DFT results

| crystal | symmetry | functional | net magnetic moment μ [μB/atom] |
|---|---|---|---|
| Sn(SeO3)2 | Pa-3 | r2SCAN meta-GGA | 0.0 |
| Ta2Si3As | P4/nmm | r2SCAN meta-GGA | 0.0 |
| Os2Ga5Si | Pnnm | r2SCAN meta-GGA | 0.0 |
| KScTe2 | P63/mmc | r2SCAN meta-GGA | 0.0 |